Q: What does DFT (PBE) give for monoclinic GeSi$_{4}$C$_{5}$ [Cm]?
A: The density of states N(E) averaged over approximately E$_{F}$ ± 0.2 eV is 0.101 states/eV per atom.

Task: estimate the DFT (PBE) result for monoclinic PtNiGeSi [Pm].
Answer: lattice constant a 5.489 Å, unit-cell edge length b 3.533 Å, cell length c 6.006 Å, mass density 10.11 g/cm³, average nearest-neighbor distance 2.377 Å and β (conventional cell) 90.14 °

Q: What does DFT (PBEsol) give for TlBiSe2 [R-3m] (+2.4% biaxial strain in the (0001) plane, other dimensions held)?
A: The average nearest-neighbor distance is 3.052 Å, the min. Tl–1NN distance is 3.258 Å and the longest Tl bond length in the first coordination shell is 3.258 Å.

Task: estimate the DFT (PBE) result for Au2CuSn3 [Cmc21] (+2% biaxial strain in the (001) plane, other dimensions held).
Answer: computed energy gap 0.00 eV

Q: What does HSE06@PBE give for K2TaNbO6 [P4/mmm] (at 2 GPa)?
A: The computed minimum direct band gap is 3.877 eV.

Task: estimate the hybrid DFT (HSE06) result for orthorhombic Ba$_{3}$ZrTi$_{2}$O$_{9}$ [Pmm2].
Answer: computed minimum direct band gap 4.041 eV

Q: What does DFT (PBE) give for TaCoAl [Cmmm]?
A: The density of states N(E) averaged over approximately E$_{F}$ ± 0.2 eV is 0.783 states/eV per atom.

Q: What does DFT (PBEsol) give for monoclinic LiAgFeTe$_{2}$ [C2/m] (pressure: 3 GPa) (remark: not the ground state)?
A: The longest Li bond length in the first coordination shell is 2.645 Å and the volumetric strain is -6.781 %.

Task: estimate the PET-OMat-S (machine-learned potential) result for tetragonal HfV$_{4}$N$_{5}$ [I4/m].
Answer: enthalpy of formation -1.21 eV atom⁻¹

Task: estimate the DFT (PBEsol) result for orthorhombic W$_{2}$AlN$_{3}$ [Immm].
Answer: longest W bond length in the first coordination shell 2.266 Å

Q: What does PBEsol+D3 give for tetragonal SnMgO$_{2}$ [P4mm] (pressure: 6 GPa) (remark: doubtful: it relaxed to a cell whose proportions differ from the given one's by over 8%)?
A: The atomic volume is 14.3 Å^3/atom.

Q: What does DFT (r2SCAN) give for Na2Zr3Cl8 [R3m]?
A: The mass density is 3.259 g/cm³, the average nearest-neighbor distance is 2.635 Å, the lattice constant a is 7.159 Å, the cell length c is 20.78 Å and the average distance from the Zr site to its 8 nearest neighbors is 2.725 Å.